Relaxed structures from a DFT study of these cases:
- a Ga vacancy with added 3 H near the interface of Al2O3 on GaN(0001)
- a Ga vacancy near the interface of Al2O3 on GaN(0001)

They can include metastable forms and reference structures, such as a clean host or a free molecule. Learned potentials proposed many of the starting structures, and made any amorphous part.

A periodic cell (Al52Ga74H7N75O79), relaxed in r2SCAN:
287
Lattice="11.4785 0 0 -0.4415 11.47 0 -0.3313 -0.3754 23.6772" pbc="T T T"
N 7.862 5.498 0.035
N 0.795 10.088 0.031
N 8.741 2.458 0.106
N 2.527 4.008 0.074
N 10.954 4.786 0.119
N 6.964 8.554 0.146
N 6.543 0.174 0.224
N 0.337 1.689 0.182
N 4.751 6.265 0.165
N 1.685 7.062 0.246
N 3.908 9.366 0.186
N 10.046 7.833 0.289
N 9.156 10.89 0.279
Ga 5.164 1.486 0.667
Ga 2.158 2.196 0.695
Ga 7.357 3.739 0.672
Ga 4.313 4.469 0.748
Ga 2.546 10.629 0.739
Ga 8.303 0.734 0.849
Ga 10.476 3.008 0.767
Ga 1.224 5.242 0.796
Ga 9.577 6.003 0.799
Ga 6.558 6.751 0.77
Ga 3.484 7.573 0.811
Ga 0.344 8.358 0.828
Ga 5.674 9.831 0.821
Ga 10.967 11.339 0.792
Ga 8.685 9.086 0.881
N 5.194 1.445 2.654
N 2.113 2.205 2.662
N 10.506 2.971 2.716
N 7.4 3.729 2.671
N 4.309 4.491 2.71
N 1.229 5.262 2.737
N 9.614 6.011 2.747
N 6.533 6.788 2.729
N 3.441 7.562 2.746
N 2.545 10.625 2.702
N 10.957 11.376 2.73
N 8.293 0.693 2.774
N 0.355 8.33 2.762
N 8.724 9.092 2.8
N 5.655 9.858 2.755
Ga 3.438 0.946 3.324
Ga 5.645 3.217 3.329
Ga 6.515 0.188 3.365
Ga 0.357 1.695 3.36
Ga 8.732 2.483 3.372
Ga 2.55 3.976 3.357
Ga 10.944 4.746 3.385
Ga 7.842 5.498 3.358
Ga 4.766 6.273 3.354
Ga 1.677 7.041 3.38
Ga 10.054 7.8 3.376
Ga 6.96 8.57 3.404
Ga 3.877 9.356 3.355
Ga 0.795 10.116 3.393
Ga 9.186 10.885 3.4
N 6.525 0.182 5.315
N 3.435 0.95 5.28
N 0.356 1.687 5.309
N 8.747 2.465 5.327
N 5.648 3.228 5.289
N 2.543 3.984 5.316
N 10.945 4.744 5.339
N 7.848 5.513 5.31
N 4.76 6.291 5.31
N 1.669 7.034 5.327
N 10.055 7.799 5.323
N 6.969 8.586 5.346
N 3.878 9.352 5.305
N 0.794 10.1 5.337
N 9.194 10.874 5.339
Ga 5.196 1.452 5.941
Ga 4.317 4.499 5.923
Ga 6.532 6.794 5.948
Ga 3.432 7.568 5.941
Ga 0.341 8.311 5.927
Ga 2.561 10.638 5.905
Ga -0.079 -0.09 6.043
Ga 8.303 0.672 5.969
Ga 2.104 2.199 5.97
Ga 10.52 2.95 5.986
Ga 7.414 3.732 5.95
Ga 1.226 5.256 5.983
Ga 9.61 6.016 5.96
Ga 8.75 9.093 5.973
Ga 5.64 9.87 5.954
N -0.057 -0.109 7.943
N 8.296 0.658 7.92
N 5.19 1.463 7.89
N 2.099 2.209 7.934
N 10.529 2.951 7.946
N 7.418 3.735 7.9
N 4.311 4.517 7.87
N 9.597 6.006 7.913
N 6.537 6.816 7.895
N 3.417 7.582 7.897
N 0.298 8.224 7.888
N 8.76 9.088 7.925
N 5.62 9.883 7.905
N 2.63 10.69 7.856
N 1.213 5.274 7.959
H 0.378 9.213 8.133
H 1.648 10.559 8.111
Ga 8.748 2.44 8.534
Ga 5.641 3.243 8.5
Ga 2.564 3.983 8.538
Ga 4.766 6.304 8.485
Ga 6.975 8.624 8.511
Ga 3.862 9.358 8.543
Ga 6.522 0.205 8.55
Ga 3.446 0.986 8.584
Ga 0.35 1.605 8.617
Ga 10.902 4.738 8.577
Ga 7.834 5.52 8.554
Ga 1.684 7.057 8.585
Ga 10.015 7.764 8.589
Ga 9.261 10.882 8.569
H 0.744 10.014 9.75
N 5.628 3.258 10.428
N 4.773 6.327 10.41
N 6.985 8.668 10.446
N 6.482 0.251 10.5
N 3.398 0.929 10.538
N 8.737 2.453 10.477
N 2.597 3.976 10.504
N 7.806 5.533 10.519
N 10.06 7.748 10.543
N 3.843 9.38 10.48
N 9.217 10.887 10.534
N 0.344 1.632 10.639
N 10.871 4.745 10.556
N 1.689 7.032 10.565
N 0.793 10.006 10.768
Ga 7.391 3.716 11.048
Ga 1.22 5.21 11.005
Ga 10.474 2.926 11.135
Ga 4.374 4.56 11.066
Ga 6.507 6.872 11.068
Ga 3.484 7.59 11.091
Ga 8.769 9.116 11.094
Ga 5.634 9.926 11.056
Ga 8.277 0.669 11.17
Ga 5.151 1.526 11.169
Ga 2.115 2.215 11.205
Ga 2.568 10.63 11.24
Ga 9.524 6.011 11.276
Ga 0.315 8.189 11.302
Ga -0.106 -0.167 11.35
H 8.3 0.622 12.707
O 1.099 5.035 12.839
O 6.584 7.39 12.833
O 4.798 1.937 12.944
O 7.316 3.376 12.875
O 4.769 4.781 12.911
O 3.877 7.511 12.891
O 9.08 8.969 12.927
O 5.331 9.997 12.873
O 1.837 2.459 13.049
O 10.392 3.005 13.081
O 9.033 6.136 13.137
O -0.267 10.735 13.139
O 2.562 10.847 13.113
O 0.222 7.852 13.191
Al 5.604 3.314 13.742
Al 8.142 7.679 13.663
Al 0.505 3.592 13.791
Al 5.296 8.384 13.807
Al 8.726 2.905 13.884
Al 4.027 6.066 13.918
Al 4.177 10.898 13.943
Al 0.838 6.374 13.954
Al 10.562 9.215 14.094
Al 1.131 11.154 14.331
Al 2.836 2.413 14.535
O 8.65 1.335 14.755
O -0.294 5.234 14.832
O 2.43 6.197 14.765
Al 9.337 5.739 14.916
O 6.965 8.626 14.855
O 5.529 0.477 15.018
O 4.116 3.608 14.996
O 4.256 9.424 14.975
O 5.083 6.859 15.06
O 9.645 7.631 15.108
O 0.417 0.795 15.2
O 3.035 0.761 15.235
O 6.644 2.983 15.228
O 8.971 4.02 15.184
O 0.713 9.633 15.245
O 9.436 10.252 15.237
Al 10.142 0.51 15.378
O 1.353 3.158 15.362
Al 7.019 1.182 15.595
O 7.528 5.947 15.654
Al 7.951 9.646 15.952
Al 6.499 7.321 16.127
Al 7.457 4.226 16.289
Al 4.492 0.851 16.505
Al 2.423 6.5 16.511
Al 0.62 1.987 16.646
Al -0.158 5.075 16.636
O 7.243 11.1 16.565
Al 4.341 3.971 16.727
Al 4.071 9.167 16.665
O 10.315 1.456 16.849
O 2.59 8.224 16.85
O 0.743 6.515 16.89
Al 0.975 9.099 16.898
O 9.729 5.832 16.965
Al 9.616 7.617 17.025
O 7.964 8.275 17.088
O 6.141 1.452 17.212
O 3.807 2.379 17.285
O 5.326 8.059 17.35
O 5.918 4.533 17.369
O 3.225 5.221 17.416
O 10.765 8.907 17.441
O -0.004 3.567 17.514
O 3.974 10.761 17.462
O 8.497 3.828 17.775
Al 9.544 2.464 18.037
Al 7.135 0.376 18.084
O 1.501 1.404 18.129
O 1.554 9.861 18.478
Al 9.056 5.368 18.7
O 8.482 1.194 18.768
Al 3.296 2.328 18.976
O 9.693 7.23 19.008
Al 5.069 7.682 19.065
Al 10.264 9.308 19.123
Al 1.527 -0.016 19.211
Al 5.889 4.644 19.199
O 5.899 10.8 19.256
O -0.635 11.025 19.313
Al 0.306 3.474 19.387
O 2.132 3.685 19.353
Al 2.924 5.327 19.376
O 4.644 6.016 19.421
O 3.744 8.817 19.424
O 8.674 10.128 19.351
Al 4.085 10.658 19.362
O 10.555 2.205 19.505
O 10.702 4.966 19.451
O 1.669 6.648 19.456
O 3.392 0.609 19.6
Al 9.856 0.506 19.681
O 4.806 3.276 19.67
O 7.531 5.214 19.706
Al 1.941 8.451 19.652
Al -0.199 6.672 19.819
O 6.497 8.097 19.936
Al 7.107 9.692 19.865
O 0.113 8.508 20.081
O 1.578 -0.277 21.138
O 6.73 2.087 21.339
O 0.533 3.625 21.31
O 3.041 5.143 21.302
O 3.975 10.625 21.324
O 9.32 0.631 21.413
O 3.401 2.29 21.547
O 5.803 4.775 21.529
O 2.039 8.653 21.471
Al 5.238 2.942 21.554
O 8.959 3.859 21.577
O 10.784 6.321 21.559
O 7.236 9.762 21.635
Al 3.163 0.461 21.677
Al 7.6 5.133 21.65
O 8.02 6.922 21.723
O 4.828 7.645 21.74
O 10.021 9.264 21.734
Al 0.473 9.594 21.764
Al 8.345 2.135 21.897
Al 2.232 3.647 21.864
Al 10.605 4.521 21.916
Al 6.63 8.07 21.887
Al 4.476 5.899 21.982
Al 3.664 9.006 22.01
Al 9.627 7.528 22.142
Al 8.76 10.48 22.141
H -0.017 1.293 22.838
H 6.25 -0.23 22.88
H 1.35 6.713 22.903
N 3.094 0.513 23.647
N 5.261 2.868 23.644

A periodic cell (Al52Ga74H7N75O79, charge +1, net moment 1 μB), relaxed in r2SCAN:
287
Lattice="11.4785 0 0 -0.4415 11.47 0 -0.3313 -0.3754 23.6772" pbc="T T T"
N 7.858 5.499 0.037
N 0.792 10.089 0.036
N 8.736 2.46 0.105
N 2.525 4.008 0.071
N 10.95 4.788 0.117
N 6.961 8.554 0.148
N 6.537 0.174 0.224
N 0.333 1.69 0.184
N 4.748 6.265 0.165
N 1.682 7.063 0.247
N 3.904 9.366 0.187
N 10.043 7.834 0.293
N 9.152 10.892 0.284
Ga 5.159 1.486 0.66
Ga 2.157 2.199 0.684
Ga 7.351 3.74 0.666
Ga 4.31 4.469 0.742
Ga 2.544 10.629 0.733
Ga 8.296 0.736 0.84
Ga 10.47 3.012 0.756
Ga 1.221 5.242 0.787
Ga 9.572 6.003 0.793
Ga 6.554 6.751 0.766
Ga 3.481 7.572 0.805
Ga 0.341 8.357 0.824
Ga 5.669 9.83 0.816
Ga 10.964 11.34 0.788
Ga 8.68 9.085 0.876
N 5.186 1.445 2.655
N 2.111 2.207 2.658
N 10.498 2.977 2.711
N 7.394 3.731 2.671
N 4.306 4.491 2.709
N 1.226 5.261 2.733
N 9.609 6.014 2.746
N 6.53 6.788 2.729
N 3.438 7.56 2.745
N 2.54 10.624 2.705
N 10.952 11.378 2.738
N 8.283 0.696 2.77
N 0.354 8.33 2.767
N 8.719 9.092 2.801
N 5.65 9.857 2.756
Ga 3.432 0.945 3.316
Ga 0.353 1.709 3.334
Ga 5.64 3.217 3.322
Ga 2.548 3.978 3.347
Ga 4.764 6.272 3.347
Ga 3.873 9.353 3.347
Ga 6.504 0.188 3.357
Ga 8.724 2.488 3.359
Ga 10.94 4.752 3.374
Ga 7.838 5.498 3.351
Ga 1.678 7.037 3.371
Ga 10.051 7.801 3.368
Ga 6.954 8.568 3.396
Ga 0.794 10.114 3.378
Ga 9.17 10.886 3.375
N 6.513 0.18 5.313
N 3.422 0.945 5.281
N 0.348 1.707 5.297
N 8.74 2.469 5.321
N 5.643 3.223 5.289
N 2.541 3.981 5.313
N 10.942 4.752 5.334
N 7.848 5.514 5.309
N 4.76 6.288 5.308
N 1.671 7.031 5.324
N 10.054 7.803 5.324
N 6.967 8.586 5.345
N 3.871 9.346 5.304
N 9.175 10.88 5.329
N 0.777 10.103 5.35
Ga 11.376 -0.065 5.919
Ga 8.282 0.683 5.95
Ga 5.184 1.449 5.936
Ga 7.405 3.736 5.943
Ga 4.316 4.498 5.917
Ga 6.531 6.792 5.942
Ga 3.434 7.561 5.938
Ga 0.341 8.297 5.917
Ga 5.634 9.867 5.946
Ga 2.551 10.63 5.902
Ga 2.103 2.202 5.96
Ga 10.505 2.969 5.967
Ga 1.226 5.252 5.976
Ga 9.607 6.02 5.956
Ga 8.746 9.091 5.959
N 2.743 10.692 7.832
N 11.333 0.007 7.883
N 8.293 0.667 7.909
N 5.178 1.452 7.89
N 2.094 2.202 7.933
N 10.511 2.965 7.935
N 7.416 3.736 7.896
N 4.315 4.509 7.866
N 9.608 6.023 7.913
N 6.547 6.811 7.891
N 3.428 7.563 7.897
N 0.337 8.199 7.886
N 8.776 9.092 7.919
N 5.637 9.877 7.902
N 1.218 5.247 7.955
H 0.614 9.136 8.16
H 0.149 10.849 8.192
Ga 8.735 2.452 8.54
Ga 5.64 3.241 8.502
Ga 2.579 3.979 8.544
Ga 4.781 6.29 8.488
Ga 6.986 8.606 8.514
Ga 6.511 0.202 8.552
Ga 3.426 0.975 8.611
Ga 0.348 1.729 8.644
Ga 10.901 4.754 8.582
Ga 7.844 5.522 8.556
Ga 1.709 7.009 8.59
Ga 10.039 7.775 8.601
Ga 3.888 9.322 8.561
Ga 9.168 10.874 8.586
H 0.894 9.923 9.751
N 5.636 3.252 10.425
N 4.788 6.319 10.41
N 7.002 8.663 10.445
N 6.493 0.245 10.498
N 8.744 2.447 10.477
N 2.607 3.968 10.506
N 7.819 5.529 10.518
N 10.078 7.747 10.547
N 3.86 9.367 10.489
N 9.233 10.881 10.524
N 3.402 0.922 10.552
N 0.351 1.634 10.631
N 10.879 4.741 10.556
N 1.702 7.019 10.566
N 0.825 9.992 10.763
Ga 1.228 5.2 11.017
Ga 7.396 3.716 11.053
Ga 4.385 4.554 11.074
Ga 6.519 6.865 11.077
Ga 3.498 7.576 11.102
Ga 8.782 9.107 11.106
Ga 5.651 9.918 11.067
Ga 8.283 0.668 11.18
Ga 5.163 1.523 11.173
Ga 2.13 2.214 11.226
Ga 10.472 2.93 11.154
Ga -0.086 -0.176 11.343
Ga 9.533 6.008 11.288
Ga 0.332 8.173 11.321
Ga 2.597 10.62 11.266
H 8.326 0.588 12.711
O 1.101 5.029 12.845
O 6.6 7.393 12.834
O 4.805 1.933 12.938
O 7.32 3.365 12.871
O 4.782 4.777 12.912
O 3.892 7.507 12.895
O 9.093 8.967 12.928
O 5.342 9.998 12.877
O 1.835 2.453 13.056
O 10.392 3.002 13.083
O 9.044 6.133 13.138
O -0.245 10.728 13.12
O 2.576 10.841 13.124
O 0.234 7.842 13.196
Al 5.606 3.306 13.748
Al 8.156 7.678 13.677
Al 0.501 3.594 13.806
Al 5.31 8.382 13.817
Al 8.722 2.905 13.896
Al 4.043 6.062 13.923
Al 0.848 6.367 13.97
Al 4.189 10.895 13.955
Al 10.573 9.213 14.106
Al 1.14 11.154 14.342
Al 2.833 2.41 14.549
O 8.65 1.329 14.749
O -0.287 5.221 14.835
O 2.446 6.188 14.763
Al 9.345 5.736 14.926
O 6.974 8.627 14.856
O 5.533 0.485 15.021
O 4.121 3.601 14.995
O 4.272 9.423 14.981
O 5.096 6.858 15.062
O 9.649 7.631 15.106
O 0.416 0.792 15.199
O 3.036 0.755 15.237
O 6.656 2.983 15.225
O 8.975 4.02 15.189
O 0.709 9.627 15.241
O 9.44 10.255 15.232
Al 10.141 0.514 15.385
O 1.357 3.154 15.366
Al 7.025 1.182 15.602
O 7.537 5.95 15.654
Al 7.956 9.65 15.956
Al 6.508 7.323 16.136
Al 7.458 4.23 16.292
Al 4.497 0.853 16.512
Al 2.436 6.507 16.508
Al -0.146 5.087 16.644
O 7.249 11.104 16.568
Al 0.621 1.993 16.653
Al 4.339 3.972 16.728
Al 4.081 9.171 16.672
O 10.314 1.476 16.845
O 2.602 8.228 16.844
O 0.745 6.548 16.851
Al 0.975 9.079 16.895
O 9.738 5.833 16.963
Al 9.617 7.617 17.032
O 7.967 8.277 17.089
O 6.145 1.456 17.215
O 3.806 2.379 17.283
O 5.917 4.536 17.365
O 3.218 5.219 17.415
O 5.332 8.059 17.354
O 10.76 8.911 17.439
O 0.019 3.582 17.518
O 3.98 10.765 17.466
O 8.497 3.833 17.777
Al 9.534 2.465 18.043
Al 7.134 0.377 18.09
O 1.505 1.405 18.13
O 1.551 9.855 18.474
Al 9.056 5.37 18.704
O 8.482 1.193 18.772
Al 3.292 2.326 18.974
O 9.691 7.228 19.006
Al 5.07 7.682 19.069
Al 10.267 9.316 19.12
Al 1.529 -0.019 19.207
Al 5.887 4.644 19.197
O 5.901 10.799 19.259
O -0.634 11.031 19.308
Al 0.307 3.476 19.39
O 2.133 3.684 19.364
Al 2.921 5.329 19.377
O 4.641 6.016 19.421
O 1.661 6.649 19.445
O 3.743 8.817 19.427
O 8.677 10.13 19.359
Al 4.088 10.658 19.368
O 10.554 2.209 19.503
O 10.699 4.968 19.459
O 3.391 0.607 19.602
Al 9.859 0.509 19.685
O 4.805 3.275 19.667
O 7.527 5.217 19.706
Al 1.938 8.451 19.652
Al -0.204 6.675 19.826
O 6.498 8.098 19.94
Al 7.109 9.692 19.869
O 0.108 8.511 20.083
O 1.576 -0.28 21.138
O 6.725 2.083 21.341
O 0.529 3.624 21.313
O 3.035 5.149 21.303
O 3.974 10.625 21.328
O 9.322 0.634 21.417
O 3.401 2.29 21.549
Al 5.235 2.941 21.547
O 5.8 4.773 21.53
O 2.035 8.648 21.473
O 8.954 3.86 21.578
Al 7.596 5.134 21.646
O 10.783 6.325 21.564
O 7.236 9.762 21.64
Al 3.161 0.461 21.672
O 8.018 6.922 21.728
O 4.827 7.645 21.743
O 10.021 9.267 21.744
Al 0.471 9.593 21.762
Al 8.341 2.136 21.893
Al 2.23 3.648 21.855
Al 10.6 4.523 21.909
Al 6.628 8.071 21.885
Al 4.474 5.899 21.979
Al 3.661 9.005 22.007
Al 9.624 7.53 22.143
Al 8.76 10.482 22.141
H -0.022 1.292 22.84
H 6.241 -0.231 22.88
H 1.346 6.716 22.904
N 3.09 0.513 23.648
N 5.258 2.867 23.646

A periodic cell (Al52Ga74H7N75O79, charge +2), relaxed in r2SCAN:
287
Lattice="11.4785 0 0 -0.4415 11.47 0 -0.3313 -0.3754 23.6772" pbc="T T T"
N 7.859 5.496 0.043
N 0.794 10.086 0.035
N 8.737 2.46 0.108
N 2.526 4.006 0.064
N 10.949 4.786 0.11
N 6.962 8.551 0.15
N 6.539 0.172 0.224
N 0.334 1.688 0.179
N 4.75 6.262 0.167
N 1.683 7.061 0.246
N 3.905 9.364 0.183
N 10.042 7.832 0.294
N 9.152 10.891 0.28
Ga 5.158 1.484 0.655
Ga 2.158 2.197 0.676
Ga 7.351 3.738 0.662
Ga 4.307 4.467 0.736
Ga 2.543 10.627 0.726
Ga 8.299 0.734 0.837
Ga 10.474 3.011 0.75
Ga 1.221 5.24 0.778
Ga 9.575 6.002 0.788
Ga 6.553 6.749 0.763
Ga 3.481 7.572 0.8
Ga 0.34 8.357 0.819
Ga 5.669 9.828 0.809
Ga 10.965 11.338 0.778
Ga 8.681 9.086 0.871
N 5.193 1.442 2.655
N 2.114 2.204 2.655
N 10.505 2.971 2.711
N 7.4 3.726 2.672
N 4.308 4.488 2.708
N 1.229 5.259 2.729
N 9.614 6.008 2.745
N 6.532 6.785 2.73
N 3.44 7.559 2.743
N 2.544 10.622 2.702
N 10.956 11.374 2.727
N 8.29 0.692 2.771
N 0.356 8.327 2.763
N 8.723 9.09 2.798
N 5.654 9.855 2.752
Ga 3.439 0.942 3.316
Ga 0.361 1.695 3.342
Ga 5.646 3.212 3.321
Ga 2.551 3.973 3.347
Ga 4.767 6.268 3.348
Ga 3.878 9.35 3.348
Ga 6.514 0.182 3.358
Ga 8.735 2.48 3.362
Ga 10.947 4.744 3.376
Ga 7.845 5.493 3.351
Ga 1.679 7.035 3.372
Ga 10.055 7.795 3.367
Ga 6.96 8.565 3.395
Ga 0.796 10.111 3.381
Ga 9.184 10.879 3.383
N 6.521 0.181 5.311
N 3.431 0.95 5.277
N 0.354 1.696 5.299
N 8.746 2.466 5.322
N 5.646 3.227 5.286
N 2.541 3.985 5.311
N 10.944 4.746 5.334
N 7.847 5.513 5.306
N 4.757 6.291 5.305
N 1.667 7.036 5.323
N 10.052 7.799 5.319
N 6.966 8.585 5.341
N 3.873 9.351 5.302
N 0.788 10.102 5.337
N 9.183 10.874 5.329
Ga 5.191 1.454 5.938
Ga 7.409 3.735 5.947
Ga 4.314 4.501 5.921
Ga 6.528 6.794 5.947
Ga 3.429 7.568 5.942
Ga 0.335 8.308 5.925
Ga 2.559 10.641 5.903
Ga 11.388 -0.079 5.999
Ga 8.295 0.677 5.961
Ga 2.103 2.205 5.968
Ga 10.514 2.957 5.98
Ga 1.224 5.259 5.984
Ga 9.606 6.017 5.96
Ga 8.743 9.091 5.968
Ga 5.635 9.869 5.952
N 11.345 -0.031 7.899
N 8.294 0.662 7.911
N 5.19 1.46 7.884
N 2.102 2.208 7.931
N 10.526 2.953 7.937
N 7.422 3.733 7.895
N 4.315 4.513 7.864
N 9.599 6.004 7.91
N 6.54 6.811 7.889
N 3.419 7.578 7.893
N 0.301 8.218 7.885
N 8.76 9.084 7.919
N 5.622 9.879 7.899
N 2.632 10.686 7.853
N 1.217 5.269 7.955
H 1.666 10.52 8.132
H 0.417 9.195 8.15
Ga 8.751 2.439 8.546
Ga 5.646 3.239 8.506
Ga 2.572 3.984 8.549
Ga 4.771 6.299 8.493
Ga 6.975 8.615 8.52
Ga 6.518 0.195 8.558
Ga 3.449 0.98 8.596
Ga 0.364 1.637 8.645
Ga 10.91 4.743 8.591
Ga 7.839 5.517 8.565
Ga 1.691 7.048 8.596
Ga 10.019 7.76 8.604
Ga 3.87 9.348 8.551
Ga 9.233 10.865 8.59
H 0.767 9.979 9.752
N 5.631 3.256 10.423
N 4.777 6.324 10.409
N 6.985 8.668 10.445
N 6.482 0.248 10.495
N 3.397 0.924 10.537
N 8.742 2.45 10.477
N 2.601 3.975 10.504
N 7.809 5.532 10.519
N 10.062 7.746 10.545
N 3.843 9.378 10.477
N 9.217 10.885 10.534
N 0.347 1.633 10.637
N 10.874 4.745 10.555
N 1.691 7.031 10.564
N 0.793 10.001 10.768
Ga 1.223 5.21 11.02
Ga 7.391 3.717 11.058
Ga 4.377 4.559 11.078
Ga 6.507 6.87 11.085
Ga 3.486 7.589 11.102
Ga 8.766 9.113 11.114
Ga 5.631 9.924 11.071
Ga 8.274 0.67 11.183
Ga 5.152 1.526 11.175
Ga 2.122 2.216 11.222
Ga 10.473 2.931 11.157
Ga 9.524 6.011 11.296
Ga 0.315 8.184 11.323
Ga 2.569 10.624 11.255
Ga -0.105 -0.168 11.367
H 8.293 0.606 12.716
O 1.098 5.038 12.843
O 6.595 7.401 12.837
O 4.795 1.937 12.937
O 7.318 3.364 12.87
O 4.785 4.783 12.908
O 3.891 7.514 12.89
O 9.087 8.968 12.931
O 5.326 10.009 12.875
O 1.834 2.459 13.048
O 10.392 3.007 13.082
O 9.038 6.134 13.139
O -0.264 10.739 13.143
O 2.558 10.84 13.111
O 0.224 7.845 13.192
Al 8.15 7.68 13.685
Al 5.605 3.307 13.751
Al 0.503 3.6 13.806
Al 5.304 8.396 13.82
Al 8.721 2.907 13.9
Al 4.045 6.069 13.919
Al 0.848 6.376 13.971
Al 4.168 10.912 13.957
Al 10.567 9.215 14.116
Al 1.135 11.144 14.352
Al 2.837 2.404 14.538
O 8.658 1.329 14.749
O -0.283 5.225 14.836
O 2.45 6.19 14.758
Al 9.346 5.738 14.928
O 6.968 8.635 14.858
O 5.541 0.489 15.015
O 4.123 3.599 14.987
O 4.263 9.434 14.979
O 5.092 6.867 15.062
O 9.641 7.633 15.107
O 3.053 0.742 15.217
O 0.43 0.783 15.23
O 6.661 2.984 15.22
O 8.974 4.025 15.189
O 0.706 9.609 15.241
O 9.439 10.259 15.243
Al 10.15 0.518 15.395
O 1.363 3.15 15.358
Al 7.031 1.183 15.6
O 7.537 5.957 15.656
Al 7.952 9.655 15.959
Al 6.504 7.329 16.137
Al 7.455 4.235 16.287
Al 4.505 0.855 16.506
Al 2.447 6.516 16.5
Al -0.132 5.111 16.644
O 7.247 11.109 16.572
Al 0.626 2.011 16.66
Al 4.33 3.972 16.721
Al 4.084 9.18 16.67
O 10.315 1.51 16.841
O 0.747 6.591 16.823
O 2.617 8.229 16.851
Al 0.969 9.043 16.892
O 9.744 5.836 16.97
Al 9.607 7.62 17.034
O 7.96 8.283 17.093
O 6.146 1.464 17.212
O 3.8 2.377 17.272
O 5.908 4.539 17.354
O 3.206 5.216 17.415
O 5.332 8.066 17.356
O 10.752 8.909 17.442
O 0.061 3.614 17.523
O 3.983 10.771 17.469
O 8.489 3.841 17.777
Al 9.507 2.462 18.049
Al 7.124 0.377 18.09
O 1.512 1.421 18.147
O 1.546 9.846 18.47
Al 9.053 5.372 18.706
O 8.474 1.187 18.779
Al 3.273 2.318 18.958
O 9.685 7.223 19.015
Al 5.068 7.682 19.066
Al 10.269 9.323 19.117
Al 1.531 -0.024 19.202
Al 5.881 4.641 19.18
O 5.9 10.797 19.262
O -0.634 11.038 19.301
Al 0.306 3.476 19.385
O 2.137 3.684 19.387
Al 2.916 5.331 19.374
O 4.638 6.015 19.422
O 1.651 6.647 19.439
O 3.743 8.816 19.441
O 8.681 10.131 19.378
Al 4.089 10.657 19.367
O 10.544 2.215 19.495
O 10.688 4.962 19.484
O 3.389 0.604 19.607
Al 1.936 8.45 19.649
Al 9.859 0.511 19.685
O 4.804 3.271 19.66
O 7.518 5.214 19.705
Al -0.21 6.677 19.831
O 6.496 8.095 19.942
Al 7.108 9.69 19.868
O 0.103 8.514 20.087
O 1.575 -0.284 21.139
O 0.524 3.61 21.316
O 3.029 5.157 21.307
O 3.977 10.625 21.333
O 9.326 0.638 21.42
O 6.721 2.073 21.351
Al 5.231 2.938 21.525
O 5.796 4.765 21.54
O 2.032 8.641 21.475
O 3.409 2.288 21.558
O 8.946 3.858 21.58
Al 7.591 5.13 21.631
O 10.788 6.328 21.574
O 7.232 9.759 21.642
Al 3.162 0.459 21.66
O 8.016 6.916 21.733
Al 2.231 3.645 21.834
O 4.829 7.641 21.75
O 10.021 9.264 21.754
Al 0.47 9.588 21.755
Al 8.34 2.133 21.888
Al 10.597 4.521 21.889
Al 6.628 8.067 21.877
Al 4.474 5.896 21.973
Al 3.661 9.001 21.994
Al 9.622 7.529 22.14
Al 8.758 10.48 22.131
H -0.021 1.293 22.834
H 6.244 -0.232 22.879
H 1.348 6.715 22.902
N 3.091 0.51 23.648
N 5.26 2.864 23.653
